DFT results

Crystal; Symmetry; Case; Method; Remark; Result
inverse spinel Mg2SnO4; Imma; Mg_Sn; r2SCAN with HSE06 band edges; further charges may be stable; "acceptor ionization energy (-/0) 1.58 eV; charge-state transition level (-/0) under the CBM 2.90 eV; charge-state transition level (2-/-) referenced to the VBM 2.07 eV; charge-state transition level (2-/-) under the CBM 2.41 eV"
W2MnB2; P4/mbm; (201) surface, ending in B over W; r²SCAN; -; scalar surface stress ½ Tr f (positive if tensile) 3.8 N/m
Ta2P; Pnnm; (100) surface plane, outermost layer P, subsurface Ta; r²SCAN; -; electron work function 4.4 eV
LiTaO3; Pnma; Ni on Li's site, in the growth that favours it most; r2SCAN with HSE06 band edges; further charges may be stable; "E_form at the VBM (q = +3) -5.28 eV; E_form at the VBM (q = +2) -4.22 eV; E_form at the VBM (q = +1) -2.67 eV; E_form at the VBM (q = 0) 1.32 eV; E_form at the VBM (q = -1) 5.86 eV"